First-principles data

Crystal	Space group	System	Method	Volume [Å³/atom]
ordered TiSnS$_{2.5}$Se$_{1.5}$	#6	-	rev-vdW-DF2	22.3
RbTl$_{5}$Cl$_{5}$Br	#47	(001)-plane biaxial strain: -0.8%	PET-OMat-S (machine-learned potential)	35.6